First-principles data

Calculations on a 2D form of monoclinic ReWS4 (#8) (1 monolayer) with PBEsol (remark: doubtful: it includes the strain energy of another functional's geometry) yield an enthalpy of formation of -0.68 eV/atom.
Calculations on a sheet of SnMoS4 (Pmmn) (1 layer) with PBE+D3(BJ) yield an enthalpy of formation of -0.35 eV/atom.
Calculations on orthorhombic PtCoSi2 (#26) with PET-OMat-S (machine-learned potential) yield an enthalpy of formation of -0.62 eV/atom.
With LAK, we obtain for monoclinic Al4As3Sb (#8) (remark: doubtful: it includes the strain energy of another functional's geometry) an enthalpy of formation of -0.47 eV/atom.
With LDA, we obtain for a 2D form of monoclinic Bi4Sb2Te9 (#12) (1 monolayer) (remark: doubtful: it includes the strain energy of another functional's geometry) an enthalpy of formation of -0.11 eV/atom.
With PBEsol, we obtain for ScVGe2Si2 (Amm2) an enthalpy of formation of -0.41 eV/atom.
With LDA, we obtain for triclinic Ga2BSbP2 (#1) an enthalpy of formation of -0.13 eV/atom.
Calculations on rhombohedral CoCdTe2 (#160) with PBEsol (remark: not the ground state; doubtful) yield an enthalpy of formation of 0.07 eV/atom.